Calculated properties

compound & system & theory & remark & ⁶⁷Zn quadrupolar coupling constant C_Q [MHz] \\
\hline
reduced-density amorphous InGaZnO$_4$ (ρ = 5.24 g cm⁻³) & Zn atom (bonded to 4 O; 1.81 Å from the defect) at an O vacancy (charge +2; the missing O was bonded to 2 Ga and 2 Zn; nearest metals Zn at 1.8 Å, Zn at 2.5 Å, Ga at 2.5 Å, Ga at 2.6 Å and Zn at 3.5 Å) & LAK on r2SCAN geometries & such values missed their lab check; a learned potential made the glass; includes a lasting rearrangement of the glass & 23.4 \\